{"compound": "a-SiO2 with an OH site density of 4.1 sites/nm²", "system": "reaction [CH3O3S]* + HfCl4 → Cl* + [CH3O3S]HfCl3 at a full inhibitor layer of methanesulfonic acid (bound by MeSO3H + OH* → CH3SO3* + H2O; 3.4 per nm²), less one molecule per cell,, 1.45 nm² cell, gas at 10 Pa", "method": "transition-state theory on optB88-vdW//r²SCAN+rVV10", "remark": "not checked against measurements; an unconfirmed saddle; one patch of a glass that a learned potential made; the slab has a lower form; with estimated vibrations", "log k (base 10, k in s⁻¹) for the surface reaction from the adsorbed state at 250 °C": 2.5}
{"compound": "a-Si3N4 slab terminated by NH2 (4.3 nm⁻²) and NH (4.3 nm⁻²)", "system": "reaction [C2H3O2]* + Hf(OtBu)4 → OtBu* + [C2H3O2]Hf(OtBu)3 (Hf(OtBu)4 = tetrakis(tert-butoxo)hafnium) at a full inhibitor layer of acetic acid (bound by AcOH + NH2* → C2H3O2* + NH3; 4.3 per nm²), less one molecule per cell,, 1.16 nm² cell, gas at 10 Pa", "method": "transition-state theory on ωB97M-V//r²SCAN+rVV10", "remark": "not checked against measurements; an unconfirmed saddle; crowded by its periodic images; its edge-sharing tetrahedra may be unusually reactive; one patch of a glass that a learned potential made; the slab has a lower form; with estimated vibrations", "log k (base 10, k in s⁻¹) for the surface reaction from the adsorbed state at 250 °C": -17.7}
{"compound": "a-Al2O3 with an OH site density of 7.2 sites/nm²", "system": "reaction O-[C3H9Si]* + MoCl5 → O-MoCl4* + [C3H9Si]Cl at a full inhibitor layer of (dimethylamino)trimethylsilane (bound by SiMe3(NMe2) + H* → SiC3H9* + C2H7N; 2.7 per nm²), 1.11 nm² cell, gas at 10 Pa", "method": "transition-state theory on HSE06-D3(BJ)//r²SCAN+rVV10", "remark": "not checked against measurements; one patch of a glass that a learned potential made; the slab has a lower form; with estimated vibrations", "log k (base 10, k in s⁻¹) for the surface reaction from the adsorbed state at 400 °C": 0.2}
{"compound": "a-HfO2 with an OH site density of 6.7 sites/nm²", "system": "reaction O-[C6H11]* + MoCl5 → O-MoCl4* + [C6H11]Cl at a full inhibitor layer of 3-hexyne (bound by hexyne + H* → C6H11*; 2.5 per nm²), 1.19 nm² cell, gas at 10 Pa", "method": "transition-state theory on optB88-vdW//r²SCAN+rVV10", "remark": "not checked against measurements; an unconfirmed saddle; one patch of a glass that a learned potential made; the adsorbed precursor is ionized, so this holds only at about one per cell; with estimated vibrations", "log k (base 10, k in s⁻¹) for the surface reaction from the adsorbed state at 400 °C": 2.5}